{"formula": "stannite Cu₂CdSiTe₄", "xc": "r2SCAN+rVV10", "magnetic moment [μB/atom]": 0.0}
{"formula": "CsGaSO₃Cl₃F", "sg": "#1", "xc": "r2SCAN+rVV10", "density [g/cm³]": 2.87, "energy above competing phases [meV/atom]": 35, "cohesive energy [eV/atom]": 3.76}
{"formula": "BaPr2Se3", "sg": "P-3m1", "case": "(10-12) surface", "xc": "r2SCAN+rVV10", "surface energy [J/m2]": 0.6}
{"formula": "Al2S3", "sg": "Pnma", "xc": "r²SCAN", "magnetic moment [μB/atom]": 0.0}
{"formula": "Pt12Ga3Sb", "sg": "P4/mmm", "case": "(112) surface", "xc": "r²SCAN", "surface energy [J/m2]": 1.6}
{"formula": "Mg₂HfN₂", "sg": "#164", "case": "spin-orbit: if heavy", "xc": "Ziman's formula (on r2SCAN's electron-phonon coupling, with PBEsol's spin-orbit correction)", "rise of the phonon-limited resistivity with temperature at 300 K in r2SCAN, with any correction for spin-orbit coupling [% per K]": 0.439}
{"formula": "Sc6Sn2O", "sg": "P-3m1", "xc": "r²SCAN", "formation energy [eV/atom]": -1.2}
{"formula": "LiAlGeSi6As2", "sg": "P3m1", "xc": "r²SCAN", "density [g/cm³]": 3.03, "energy above competing phases [meV/atom]": 56, "cohesive energy [eV/atom]": 4.07}
{"formula": "Ca₃La₃In₂", "sg": "#166", "case": "(0001) facet", "xc": "r²SCAN", "surface energy [J/m2]": 0.7}
{"formula": "BiMoN₃", "sg": "#161", "xc": "r²SCAN", "volume [Å³/atom]": 13}
{"formula": "ReCuAl₂", "sg": "#123", "xc": "r²SCAN", "bulk modulus [GPa]": 186}
{"formula": "Tl4CaO3", "sg": "Cc", "xc": "r²SCAN", "volume [Å³/atom]": 26}
{"formula": "BiHgO2Cl", "sg": "Pnma", "xc": "r2SCAN+rVV10", "computed least direct gap [eV]": 1.78}
{"formula": "Ti₃C₂Se", "sg": "#194", "xc": "isotropic Eliashberg theory in r2SCAN", "superconducting temperature by isotropic Eliashberg theory in r2SCAN [K]": 0.0}
{"formula": "Ti₅C₄H", "sg": "#87", "xc": "r²SCAN", "bulk modulus [GPa]": 218}
{"formula": "Sr₂ZrNbO₆", "sg": "#14", "xc": "r²SCAN", "remark": "the magnetic order is undecided", "largest atomic moment [μB]": 0.16, "magnetisation [T]": 0.00, "size of the spin polarisation at Fermi level [%]": 0.00, "lead of parallel spins over the best other order [meV per magnetic atom]": -1}
{"formula": "Ba2CuO3", "sg": "C2/m", "xc": "r2SCAN+U", "bulk modulus [GPa]": 82}
{"formula": "Y₃ScO₆", "sg": "#206", "xc": "r²SCAN", "magnetic moment [μB/atom]": 0.0}
{"formula": "Sr2CuO2F2", "sg": "I4/mmm", "xc": "Boltzmann equation in the hybrid HSE06", "share of the lattice thermal conductivity that is tunnelling between modes in HSE06 at 300 K [%]": 5.00, "mean width of the phonons, as a share of their frequency, in HSE06 at 300 K [%]": 2.5}
{"formula": "InSbS", "sg": "#12", "xc": "AMSET without the carriers' screening of phonons (r2SCAN's bands fitted to HSE06's, with spin-orbit coupling)", "mobility with 10¹⁹ holes per cm³ at 600 K by AMSET [cm²/(V s)]": 15}
{"formula": "POF₃", "sg": "#164", "xc": "HSE06", "computed least direct gap [eV]": 8.17}
{"formula": "YWB₄", "sg": "#55", "case": "temperature: 300, mass of: Y, mass: 110.0", "xc": "Boltzmann equation in r2SCAN, with Y's mass set to 110", "share of the lattice thermal conductivity that is tunnelling between modes at 300 K by the Boltzmann equation in r2SCAN, with one element's mass changed [%]": 0.56, "share of the heat-carrying phonons' scattering that is by four-phonon collisions at 300 K by the Boltzmann equation in r2SCAN, with one element's mass changed [%]": 2.4, "free path beyond which half of the heat is carried at 300 K by the Boltzmann equation in r2SCAN, with one element's mass changed [nm]": 253.8, "lattice thermal conductivity along a at 300 K by the Boltzmann equation in r2SCAN, with one element's mass changed [W/(m K)]": 40.56, "lattice thermal conductivity along b at 300 K by the Boltzmann equation in r2SCAN, with one element's mass changed [W/(m K)]": 34.87, "lattice thermal conductivity along c at 300 K by the Boltzmann equation in r2SCAN, with one element's mass changed [W/(m K)]": 56.83}
{"formula": "InSnSe₃", "sg": "#148", "xc": "HSE06+D3", "remark": "with a line 89% as strong at 155 cm⁻¹", "frequency of the strongest Raman line in HSE06 [cm⁻¹]": 182}
{"formula": "CuSiP", "sg": "#160", "xc": "HSE06", "computed least direct gap [eV]": 1.94, "density [g/cm³]": 3.47, "energy above competing phases [meV/atom]": 161}
{"formula": "K₂Li₂Cu₃Ge₂C₆", "sg": "#164", "xc": "PBEsol", "formation energy [eV/atom]": -0.1}
{"formula": "AgTe₃", "sg": "#229", "xc": "r2SCAN+rVV10", "spin polarisation of the current, negative for the minority spin [%]": 0.00, "root-mean-square Fermi velocity [10⁵ m/s]": 8.93, "lowest plasma frequency of any direction [eV]": 6.58, "resistivity times mean free path [10⁻¹⁶ Ω m²]": 12.1, "resistivity times mean free path, along the best axis [10⁻¹⁶ Ω m²]": 12.1, "resistivity times mean free path, along the worst axis [10⁻¹⁶ Ω m²]": 12.1}
{"formula": "CuCdZnAlTe4", "sg": "I-4", "xc": "an optimally tuned hybrid (PBE-based, with a spin-orbit correction)", "computed excess of the least direct gap over the band gap, by the optimally tuned hybrid [eV]": 0.00}
{"formula": "Sc₇O₈", "sg": "#225", "case": "spin-orbit: if heavy", "xc": "anisotropic Eliashberg theory in r2SCAN", "superconducting temperature by anisotropic Eliashberg theory in r2SCAN, with any correction for spin-orbit coupling [K]": 4.4}
{"formula": "SrPt2AuB", "sg": "P4mm", "xc": "r²SCAN", "resistivity at 300 K [μΩ cm]": 9}
{"formula": "Ba₂InUS₆", "sg": "#31", "xc": "r²SCAN", "formation energy [eV/atom]": -1.8}
{"formula": "Hg5Bi2", "sg": "R-3m", "xc": "r2SCAN+D4, from the Fermi surface", "mean plasma frequency [eV]": 6.42}
{"formula": "TlBiNiMnO6", "sg": "Pc", "xc": "r2SCAN+U", "shear modulus [GPa]": 75, "Young's modulus [GPa]": 196}